Simulation summary

Within perturbation theory (r²SCAN), AgHg2AlTe4 (I-42m) (temperature: 300, bands: hse06, carriers: electrons, doping: 19) is found to have an ε∞ used in AMSET of 10.6.

Within r²SCAN with the gap of HSE06, with independent particles, Ba3Si6O9N4 (P3) is found to have an optical constant k of the film at 365 nm of 0.00 and a film RI at 365 nm of 1.80.

Ba4MnTiO8 (Cmmm) was studied in r²SCAN+U, where its V/N equals 14.9 Å³ per atom.

Within DFT-r2SCAN, Sr4Ta25O40 (P2/m) is found to have a magnetization M of 0.00 Bohr magnetons per atom.

Within r²SCAN+rVV10, SiS2 (P21/c) is found to have a r2SCAN-BTE phonon thermal conductivity at 300 K, maximised over all directions of 8.10 W/(m·K).

Nb2AuAl3 (P63/mmc) was studied in DFT-r2SCAN, where its formation energy equals -0.52 eV atom⁻¹.

Within DFT-r2SCAN, Th4CN3 (I4/mmm) is found to have a formation energy of -1.42 eV atom⁻¹.

Within DFT-r2SCAN, SrSmAl3O7 (Cmm2) (remark: 4f moments left out) is found to have a magnetization M of 0.00 Bohr magnetons per atom.

pyrite-type GeN2 (Pa-3) was studied in DFT-r2SCAN, where its density equals 6.53 g/cc, its energy relative to competing phases equals 325 meV/atom and its cohesive energy of the solid equals 4.29 eV atom⁻¹.

The (01-12) surface plane of As4S10 (R3c) was studied in DFT-r2SCAN, where its surface energy equals 0.02 J/m2.

Hf2ZrN4 (C2/m) was studied in DFT-r2SCAN, where its density equals 8.99 g/cc, its energy relative to competing phases equals 12 meV/atom and its cohesive energy of the solid equals 7.21 eV atom⁻¹.

The (301) surface plane of Rh5Pt4 (I4/mmm) was studied in DFT-r2SCAN, where its surface energy equals 1.94 J/m2.

Within rev-vdW-DF2, Re2C (P63/mmc) is found to have a formation energy of -0.09 eV atom⁻¹.

Within Boltzmann equation in r²SCAN+rVV10, ordered AlSb0.75As0.25 (I-42m) is found to have a Wigner coherence term as a fraction of the total lattice thermal conductivity at 300 K (r2SCAN, Boltzmann transport) of 0.00 %, a κL anisotropy (max/min) at 300 K from the r²SCAN phonon BTE of 1.13, a lowest principal lattice thermal conductivity at 300 K from the phonon Boltzmann equation with r2SCAN force constants of 36.36 W/(m·K), a mean relative phonon linewidth at 300 K (BTE, r2SCAN) of 0.20 % and an isotropically averaged lattice contribution to the thermal conductivity at 300 K (vdW-corrected r2SCAN) of 39.5 W/(m·K).

Within DFT-HSE06, Na3MgHP2O8 (P-1) is found to have a theoretical VBM–CBM gap of 7.02 eV.

Within DFT-HSE06, Zn2Ge3O8 (P4332) is found to have a theoretical smallest direct gap of 4.64 eV, a density of 5.68 g/cc and an energy relative to competing phases of 7 meV/atom. Experiment gives Zn2Ge3O8 (P4332) a density of 5.72 g/cm³ (ordered spinel, X-ray density).

CaFe3Al9 (C2/m) was studied in Meep, on r²SCAN, where its wire-grid polarizer extinction ratio at 193 nm equals 13.8 dB and its transmittance of the wire-grid polariser at a wavelength of 193 nm equals 32 %.

The (10-10) surface plane of wurtzite CdS (P63mc) was studied in DFT-r2SCAN, where its E_vac − E_VBM equals 6.20 eV. In experiments on CdS (P63mc), the ionisation energy is 7.21 eV.

Within AMSET without the carriers' screening of phonons (r²SCAN's bands fitted to HSE06's, with spin-orbit coupling), Ag2MgSiTe4 (I-4) (temperature: 600, bands: hse06, carriers: electrons, doping: 19) is found to have a S (AMSET, ne = 10¹⁹ cm⁻³, T = 600 K) of -281 μV/K, a peak n-type thermoelectric power factor S²σ at 600 K along the most favorable axis, from AMSET of 11.4 μW/(cm K²) and a ratio of the maximum n-type power factor along the best axis to the worst-axis power factor at the same carrier concentration (AMSET, 600 K) of 2.1.

CaAu2In (P63/mmc) was studied in DFT-r2SCAN, where its G-modulus equals 30 GPa and its Young's modulus equals 80 GPa.

Within Boltzmann equation in PET-OMat, on a structure that the potential relaxed and DFT didn't, NdVO4 (I41/amd) (temperature: 300) is found to have a mean LTC at 300 K (phonon Boltzmann equation, machine-learned force field) of 7.12 W/(m·K), a κL along the highest-κL direction (BTE, MLIP, 300 K) of 9.67 W/(m·K), a lowest directional lattice thermal conductivity at 300 K from the Boltzmann transport equation with a machine-learning interatomic potential of 5.84 W/(m·K), a κL,max/κL,min at 300 K (MLIP, BTE) of 1.66, an isotopically pure mean κL at 300 K (MLIP, BTE) of 7.17 W/(m·K) and a MLIP-predicted mean relative line width of the phonon modes at 300 K from the Peierls-Boltzmann equation of 2.10 %.

The (01-11) surface plane of Sr9Sn3N2 (P-3m1) was studied in DFT-r2SCAN, where its surface energy equals 0.60 J/m2.

Tb3Co2Ge4 (C2/m) was studied in DFT-r2SCAN (remark: 4f moments left out), where its magnetization M equals 0.00 Bohr magnetons per atom.

Cu2In2Te3S (C2) was studied in r²SCAN+rVV10, where its G-modulus equals 23 GPa and its Young's modulus equals 60 GPa.